| Formula | Symmetry | System | Method | Result |
|---|---|---|---|---|
| NbMoS2Se2 | Cm | sheet, 1 layer | rev-vdW-DF2 | electronic DOS in a window of about ±0.2 eV centered on the Fermi energy 0.574 states/eV per atom |
| tetragonal TaLaGe(100) slab | P4/nmm, no. 129 | d_slab = 6.1 Å | DFT-HSE06 | electronic DOS in a window of about ±0.2 eV centered on the Fermi energy 0.864 states/eV per atom |
| tetragonal ordered Sr2.5Ca0.5Zn2 | P4/mmm, no. 123 | - | DFT (LDA) | electronic DOS in a window of about ±0.2 eV centered on the Fermi energy 0.673 states/eV per atom |
| MnZrGe | - | (001)-oriented film, thickness ≈ 14 Å, indices referred to the ordered cell, Hf substituted for the outermost Zr | DFT-r2SCAN | electronic DOS in a window of about ±0.2 eV centered on the Fermi energy 0.592 states/eV per atom; spin polarization near the Fermi level -9.87 %; highest spin magnetic moment among all atomic sites 2.675 μB |
| monoclinic ZrCr2S4(001) slab | C2/m, no. 12 | d_slab = 5.4 Å | BEEF-vdW | electronic DOS in a window of about ±0.2 eV centered on the Fermi energy 0.416 states/eV per atom; spin polarization near the Fermi level 10.74 %; highest spin magnetic moment among all atomic sites 1.788 μB |
| tetragonal Pt2ThB2C(100) slab | I4/mmm, no. 139 | d_slab = 7.6 Å | DFT-PBEsol | electronic DOS in a window of about ±0.2 eV centered on the Fermi energy 0.734 states/eV per atom |
| monoclinic SnWS2Te2 | Cm, no. 8 | two-dimensional crystal, 1 ML | rVV10 | electronic DOS in a window of about ±0.2 eV centered on the Fermi energy 0.456 states/eV per atom |
| SnPd2Ca | - | (100)-oriented film, thickness ≈ 8 Å, indices referred to the ordered cell, Al substituted for the outermost Sn | DFT-r2SCAN | electronic DOS in a window of about ±0.2 eV centered on the Fermi energy 0.452 states/eV per atom |
| rhombohedral Al3Pd4Ti | R-3m, no. 166 | - | HSE12 | electronic DOS in a window of about ±0.2 eV centered on the Fermi energy 0.346 states/eV per atom |
| orthorhombic Au4Pd3(010) slab | Immm, no. 71 | d_slab = 5.9 Å | DFT-r2SCAN | electronic DOS in a window of about ±0.2 eV centered on the Fermi energy 0.673 states/eV per atom |
| Ta5Nb3 | P4/mmm | (110) surface, 11.6 Å film | BEEF-vdW | electronic DOS in a window of about ±0.2 eV centered on the Fermi energy 1.365 states/eV per atom |
| Ru2Co3 | - | (001) film, about 13 Å thick ({110} on the underlying cubic axes), with Pd for the outermost Ru | vdW-DF-C09 | electronic DOS in a window of about ±0.2 eV centered on the Fermi energy 1.254 states/eV per atom; spin polarization near the Fermi level -46.43 %; highest spin magnetic moment among all atomic sites 1.838 μB |
| tetragonal CuTa(101) slab | P4/nmm, no. 129 | d_slab = 10.4 Å | DFT-PBEsol | electronic DOS in a window of about ±0.2 eV centered on the Fermi energy 0.790 states/eV per atom |
| FeBi2 | I4/mcm | (101) surface, 8.7 Å film | DFT-r2SCAN | electronic DOS in a window of about ±0.2 eV centered on the Fermi energy 0.720 states/eV per atom; spin polarization near the Fermi level -40.19 %; highest spin magnetic moment among all atomic sites 2.882 μB |
| tetragonal ordered Hf1.5Zr0.5Rh(110) slab | P4/mmm, no. 123 | d_slab = 6.9 Å | DFT-PBEsol | electronic DOS in a window of about ±0.2 eV centered on the Fermi energy 0.920 states/eV per atom |
| Pt8Ge | I4/mmm | (100) surface, 8.3 Å film | DFT-PBEsol | electronic DOS in a window of about ±0.2 eV centered on the Fermi energy 1.374 states/eV per atom |